DFT results

| Formula | Symmetry | Case | measured | Method | Remark | Result |
|---|---|---|---|---|---|---|
| bare (111)-oriented rhodium surface | - | ordered monolayer of the amine C10H6F17N (R-NH2 → RNH2*, R = 1H,1H,2H,2H-perfluorodecyl), 2.3 molecules per square nanometre, with 1 in the computational cell | - | rev-vdW-DF2 | not checked against measurements | reaction energy per molecule (from the uncoated surface and the gas, negative if favourable) -1.90 eV; reaction energy per area (from the uncoated surface and the gas, negative if favourable) -4.4 eV/nm²; work function of the uncoated surface 5.46 eV |
| TiN(111) with a full layer of NH in place of the next N layer | - | band of the antisymmetric Mo-O stretch of O bonded to Mo (one mode per cell) at the reacting site after the step N-H* + MoO2Cl2 → N-MoO2Cl* + HCl, simulation cell of 0.9 nm² | - | r2SCAN+rVV10 | not checked against measurements; an idealized termination; the product may have lower forms | infrared intensity (per cell, field normal to the surface) 0.0 km/mol |
| bare InP(110) | - | reaction MeOH → OMe* + H* (dissociative adsorption), 1.47 nm² cell | - | RPBE//r2SCAN+rVV10 | not checked against measurements | adsorption energy before reaction (negative if bound) -0.41 eV; reaction energy (from the separated reactants to the product) 0.06 eV |
| LiF(100) surface | - | ligand transfer F* + SiBr(CH3)3 → Br* + SiF(CH3)3, which hands Br to a top Li atom (originally bonded to 5 F), cell area 1.18 nm² | - | rev-vdW-DF2//r2SCAN+rVV10 | not checked against measurements | adsorption energy before reaction (negative if bound) -0.24 eV; reaction energy (from the separated reactants to the adsorbed products, before desorption) 0.37 eV; reaction energy (from the separated reactants to the separated products, in the surface's lowest form found) 0.03 eV |
| an O vacancy near the interface of Hf0.5Zr0.5O2/SiO2 on Si(001) | - | 0.1 Å into the amorphous SiO2 from interface 2, the first interface of SiO2 with Hf0.5Zr0.5O2, at a site bonded to 1 Hf + 1 Si + 1 Zr | - | DFT-r2SCAN | one site in one model; not converged with the cell's size; the same calculation in HSE06 missed its lab check | transition level above valence band of Si (+2/+1) 0.67 eV |
| the reaction AlH(CH3)2* → AlH(CH3)* + CH3* on Al/Ir-terminated IrAl(110) precovered with 3.9 Al per nm² | - | 1.02 nm² cell | - | r2SCAN+rVV10//rev-vdW-DF2 | the same calculation in rev-vdW-DF2 missed its lab check on clean surfaces' barriers; it may split as it lands; the saddle is mainly another motion than the bond's breaking | activation barrier from the adsorbed reactant 0.57 eV |
| SiO2/Si0.5Ge0.5(001) stack with the Si0.5Ge0.5 coherently strained to silicon | - | Si atom (bonded to 4 O at 1.53 to 1.69 Å; 1.5 Å from the defect's centre; 4.0 Å into the amorphous SiO2 from the interface) at an O dangling bond (backed by one Si) (charge -1; 5.5 Å into the amorphous SiO2 from the interface) in a stack | - | PBEsol ΔSCF on HSE06 geometries | atoms' shifts narrowly missed their lab check; one small model of the interface; the alloy is an ordered stand-in; the frozen core made Si's shifts 12% too large in test molecules | core-level Si 2p binding-energy shift (relative to the same atom without the defect) -2.59 eV; initial-state part of the Si 2p shift (relative to the same atom without the defect) -2.50 eV; final-state (screening) part of the Si 2p shift (relative to the same atom without the defect) -0.09 eV |
| low-cristobalite SiO2(101) carrying 4.9 single (Q³) SiOH groups per 100 Å² | - | reaction O-Zr(C5H5)(NMe2)2* + NH3 → O-Zr(NH2)(NMe2)2* + CpH (co-reactant's ligand exchange; following O-H* + ZrCp(NMe2)3 → O-Zr(C5H5)(NMe2)2* + HNMe2; the grafted Zr is bonded to one O of the surface), simulation cell of area 1.63 nm² | - | HSE06-D3(BJ)//r2SCAN+rVV10 | - | calculated gap of the thin slab with its surface states (before the step) 4.97 eV; highest occupied level of the slab (before the step, relative to vacuum) -5.94 eV; lowest unoccupied level of the slab (before the step, relative to vacuum) -0.97 eV; calculated gap of the thin slab with its surface states (at the transition state) 4.50 eV; calculated gap of the thin slab with its surface states (after the step, with any gaseous product gone) 4.93 eV; highest occupied level of the slab (after the step, with any gaseous product gone, relative to vacuum) -5.91 eV |
| wurtzite GaN | P63mc | W on Ga's site, charge +1, spin 1, about C3v symmetry | - | PBEsol on HSE06 geometries | - | net spin on all the Ga atoms 0.23 electrons; net spin on all the N atoms 0.43 electrons; net spin on all the W atoms 1.33 electrons |
| non-crystalline Ga-Zn oxide of metal composition Ga:Zn = 1:2 | - | O atom (bonded to 1 Ga and 3 Zn; 3.86 Å from the defect) at an O vacancy holding one H (charge +1; as H on metal; the missing O was bonded to 2 Ga and 1 Zn; nearest metals Zn at 1.9 Å, Ga at 2.0 Å, Ga at 2.4 Å, Zn at 3.2 Å and Ga at 3.3 Å) | - | DFT-r2SCAN | not checked against measurements; a learned potential made the glass; without the cell's charged background, about 0.2 eV higher per unit of positive charge; with the core hole its sign may differ | initial-state O 1s binding-energy shift (relative to its element's mean in the defect-free film) -0.59 eV; initial-state O 1s binding-energy shift (relative to the same atom without the defect) 0.11 eV |
| pristine β-Si3N4(0001) | - | N atom (bonded to N and O) of intact adsorbed N2O, coverage 0.67 × 10¹⁴ cm⁻² | - | r2SCAN on r2SCAN+rVV10 geometries | the surface is metastable, as it has a lower form; less sure, as electrons probably drifted into a level that the hole pulls down | Bader charge of N (with the core hole, counting its charge) -0.14 e; adsorbate's gain of Bader electrons with the core hole (which overstates the charge transfer) 0.73 |
| aminated monoclinic HfO2(001) with 3.8 bridging NH2 and 3.8 bridging OH per nm² | - | band of the symmetric N-H stretch of NH2 bonded to two Hf (2 modes per cell) at the reacting site before the step N-H* + MoO2Cl2 → N-MoO2Cl* + HCl, simulation cell of 1.1 nm² | - | r2SCAN+rVV10 | such values missed their lab check in r2SCAN+rVV10 | harmonic wavenumber (intensity-weighted mean) 3474 cm-1; anharmonic wavenumber (Morse estimate) 3316 cm-1; harmonic wavenumber with D in place of H 2512 cm-1 |
| [As(H2PO4)2(OH)] dissolved in water | - | trigonal pyramidal, singlet, ligand bound by 2 phosphoryl O, protonated at phosphoryl O ×4; ligand, in any protonation state: phosphate | - | ωB97M-V/SMD//B3LYP-D4 with no outer waters | - | intrinsic atomic orbital charge on As 1.48 e; mean intrinsic atomic orbital charge per H2PO4 ligand -0.53 e; intrinsic atomic orbital charge on the hydroxide ligand -0.42 e; intrinsic atomic orbital charge on the most positive H 0.453 e |
| cubic gallium(III) arsenide | - | Mo atom occupying a Ga lattice site (Mo(Ga)), total magnetic moment 1 μB for q = 0 and 0 μB for q = -1 | GaAs (F-43m): defect level below the conduction band = 0.806 eV (for Mo, acceptor, substitutional, Ga site uncertain, luminescence) | DFT-HSE06 | the spin is unsure | transition level above valence band (0/-1) 1.24 eV; transition level below conduction band (0/-1) 0.11 eV |
| calcium difluoride | Fm-3m, #225 | Pt interstitial defect (Pt(i)), ground-state configuration along the migration path | - | DFT-PBEsol | a rival form or path lies close; not checked against measurements | lowest principal value of the elastic dipole (positive if it expands the crystal) (charge 0) 10.4 eV; middle principal value of the elastic dipole (positive if it expands the crystal) (charge 0) 16.2 eV; highest principal value of the elastic dipole (positive if it expands the crystal) (charge 0) 24.2 eV |
| ruthenium metal | Fm-3m, #225 | [100] tensile test at a constant confining pressure of 8 GPa, other stresses relaxed, stress and strain measured from the hydrostatically compressed state | - | DFT-r2SCAN | - | distance between the Ru-Ru neighbours that the load stretches most (at 0% tensile strain) 2.656 Å; distance between the Ru-Ru neighbours that the load stretches most (at 1% tensile strain) 2.665 Å; distance between the Ru-Ru neighbours that the load stretches most (at 2.5% tensile strain) 2.679 Å; distance between the Ru-Ru neighbours that the load stretches most (at 5% tensile strain) 2.704 Å; distance between the Ru-Ru neighbours that the load stretches most (at 7.5% tensile strain) 2.730 Å |
| amorphous In-Ga oxide (In:Ga = 1:2) | - | O atom (bonded to 1 In and 2 Ga; 3.41 Å from the defect) at an O vacancy (charge 0; the missing O was bonded to 2 In and 1 Ga; nearest metals In at 1.6 Å, Ga at 1.8 Å, In at 2.7 Å, Ga at 3.0 Å and Ga at 3.3 Å) | - | DFT-r2SCAN | such values missed their lab check; a learned potential made the glass | quadrupole coupling C_Q of ¹⁷O 4.70 MHz; field-gradient asymmetry η 0.38 |
| bare (111)-oriented copper surface | - | N atom (in C8H24N4Ta; bonded to 2 C and Ta; one of 4 alike) of the adsorbed product of the step Ta(NMe2)5 → Ta(NMe2)4* + NMe2*, coverage 1.14 × 10¹⁴ cm⁻² | - | r2SCAN on r2SCAN+rVV10 geometries | the product may have lower forms; the hole is probably overscreened in this small cell | Bader charge of N (with the core hole, counting its charge) -1.21 e; adsorbate's gain of Bader electrons with the core hole (which overstates the charge transfer) 0.71 |
| hydroxylated m-ZrO2(-111) slab with 4.5 bridge-bonded OH per nm² of surface | - | C atom (in C2H6NZr; bonded to 3 H and N; one of 2 alike) of the adsorbed product of the step O-H* + (O)2Zr(NMe2)2* → (O)3Zr(NMe2)* + HNMe2 (earlier: Zr(NMe2)4 binds at O-H and loses NMe2 as HNMe2, then the grafted group loses NMe2 as HNMe2 to another O-H), coverage 0.75 × 10¹⁴ cm⁻² | - | r2SCAN ΔSCF on r2SCAN+rVV10 geometries | not checked against measurements; the product may have lower forms | core-level C 1s binding-energy shift (relative to C bonded to 3 H and N in gaseous Zr(NMe2)4, a mean over 8 such atoms) -0.86 eV; initial-state part of the C 1s shift (relative to C bonded to 3 H and N in gaseous Zr(NMe2)4, a mean over 8 such atoms) -0.21 eV; final-state (screening) part of the C 1s shift (relative to C bonded to 3 H and N in gaseous Zr(NMe2)4, a mean over 8 such atoms) -0.65 eV |
| non-crystalline In-Zn oxide of metal composition In:Zn = 2:1 | - | O atom (of a hydroxyl; neighbours Zn at 1.98 Å (which has 4 O), Zn at 2.22 Å (5 O), In at 2.28 Å (6 O); H at 0.990 Å; 0.99 Å from the defect) at interstitial H (charge -1; as a hydroxyl; nearest metals Zn at 2.1 Å, Zn at 2.4 Å, In at 2.7 Å, In at 2.8 Å and In at 2.9 Å) | - | DFT-r2SCAN | such values missed their lab check; a learned potential made the glass; it may ionize in a larger cell; metals trap two of the electrons, and in HSE06 such forms are almost never as stable as charge +1 | quadrupole coupling C_Q of ¹⁷O -5.04 MHz; field-gradient asymmetry η 0.43 |
| wurtzite AlN | P63mc | Hf on Al's site next to interstitial N, charge -2, atom: Hf with 5 N at 2.07 to 2.12 Å, part of the defect | - | DFT-r2SCAN | - | Bader charge of Hf (ground state) 2.20 e |
| hydroxylated (0001) surface of α-Al2O3 at a bridging OH coverage of 15.3 nm⁻² | - | band of the bend of CH bonded to two C and Ru (mixed with the bend of OH bonded to two Al; the 5th highest in wavenumber of 5 such; 5 modes per cell) at the reacting site after the step O-H* + Ru(EtCp)2 → O-Ru(EtCp)* + EtCpH, simulation cell of 1.4 nm² | - | DFT-PBEsol | not checked against measurements; the product may have lower forms | infrared intensity (per cell, field normal to the surface) 76 km/mol |
| adsorbed I atom on the Si-terminated NiSi2(111) surface precovered with 7.8 Cl atoms/nm² | - | A = 1.15 nm² | - | rev-vdW-DF2 | this method missed its lab check on clean surfaces; the surface itself rearranges; the layer rearranges into a higher form than its reference, and a lower one may exist | adsorption energy (negative if bound) -1.03 eV; change in adsorption energy from the clean surface (positive if weaker) 1.48 eV |
| hydroxylated hexagonal La2O3(0001) at a coverage of 10.0 OH per nm² | - | band of the O-H stretch of weakly hydrogen-bonded OH bonded to three La (the higher in wavenumber of 2 such; one mode per cell), simulation cell of 1.2 nm² | - | r2SCAN+rVV10 | one of several forms of this termination | mean length of the stretching bonds 0.963 Å; Cartesian force constant between the bond's two atoms (along the bond) 49.0 eV/Å²; hydrogen-bond length from H to O 2.27 Å |
| a Ga vacancy near the interface of Al2O3 on As-terminated In0.5Ga0.5As(001) | - | 5.4 Å into the In0.5Ga0.5As from interface 1, the upper As-terminated (001) face of In0.5Ga0.5As against Al2O3 | - | HISS | one site in one model; shallow levels aren't counted; the defect moves or rebonds away from this site | stable charge with the Fermi level at the VBM of In0.5Ga0.5As 3 e; stable charge with the Fermi level at the CBM of In0.5Ga0.5As -3 e |
| regular Si-O bond near the o-HfO2(100)/a-SiO2 interface | - | 0.6 Å into the amorphous SiO2 from interface 1, total charge 0, reaction: Si-O + H2 → Si-H + H-O | - | r2SCAN + transition-state theory with a kT/h prefactor | one path at one site in one model; may include a change elsewhere in the stack; not checked against measurements | log10 of the zero-point-corrected forward rate per second (at 125 °C) -24.6; log10 of the zero-point-corrected forward rate per second (at 400 °C) -9.0; log10 of the zero-point-corrected reverse rate per second (at 125 °C) 7.0; log10 of the zero-point-corrected reverse rate per second (at 400 °C) 9.6 |
| amorphous InGaZnO_x (In/Ga/Zn molar ratio 2/3/1) | - | H on metal at an O vacancy holding one H (charge -1; with two electrons trapped on metals) | - | LAK on r2SCAN geometries | such values missed their lab check, which had only other elements; a learned potential made the glass; some sites may ionize in a larger cell; some sites aren't minima in HSE06; some sites include a lasting rearrangement of the glass; most sites are probably less stable than at charge +1 | size of the quadrupole coupling C_Q of ²H (mean over the 11 sites where it's bonded to 1 In and 1 Ga) 0.070 MHz; size of the quadrupole coupling C_Q of ²H (mean over the 3 sites where it's bonded to 1 In and 1 Zn) 0.044 MHz |
| beta-Ga2O3 | C2/m | Be on Ga's site next to Zr on Ga's site, charge +1, spin 1/2, on the Ga site with 4 O at a mean 1.84 Å and the Ga site with 6 O at a mean 2.00 Å, about C1 symmetry, nucleus: O with 1 Be at 1.60 Å and 2 Ga at 1.83 to 1.94 Å, 2.66 Å from the atom with the most spin | - | PBEsol on HSE06 geometries | - | isotropic ¹⁷O hyperfine coupling a -4.39 MHz; axial ¹⁷O hyperfine coupling b (A∥ = a + 2b) -12.9 MHz; quadrupole coupling eQVzz/h of ¹⁷O 4.39 MHz; net spin on the atom (in its Voronoi cell) 0.082 electrons |
| Nb4N3 | I4/mmm, #139 | Mn atom occupying a Nb lattice site (Mn(Nb)), energetically preferred site among the inequivalent ones | - | RPBE on r2SCAN geometries | not checked against measurements | solution energy (against bulk Mn and bulk Nb) 1.51 eV |
| diamond cubic Si | Fd-3m | Au on Si's site next to interstitial O, net spin 0 μB at charge +1 and 1 μB at charge 0 | - | DD-r2SCAN | - | transition level above valence band (+1/0) 0.26 eV; transition level below conduction band (+1/0) 0.89 eV |
| product complex of the gas-phase reaction Mo((CH3)3CN)2(N(CH3)2)2 + SiH3OH → Mo((CH3)3CN)2(N(CH3)2)(OSiH3) + HN(CH3)2 | - | singlet; second reactant: a molecular model of a lone silanol, in its smallest model; surface modeled: silica | - | ωB97M-V//ωB97X-D3(BJ) | not checked against measurements | enthalpy at 298 K relative to the separated reactants -85.8 kJ/mol |
| reaction SiH3N(CH3)2* → SiH2N(CH3)2* + H* on Si-terminated IrSi(011) (axes b < a < c) precovered with 5.1 F per nm² | - | A = 1.57 nm² | - | harmonic transition-state theory on rev-vdW-DF2 | this method missed its lab check on clean surfaces' barriers; it may split as it lands; only an estimate, as no saddle converged; may be too fast, as any rise to the separated fragments isn't counted | log10 of the forward rate constant in s⁻¹ (200 °C) 10.8; log10 of the forward rate constant in s⁻¹ (300 °C) 11.1; log10 of the forward rate constant in s⁻¹ (400 °C) 11.4 |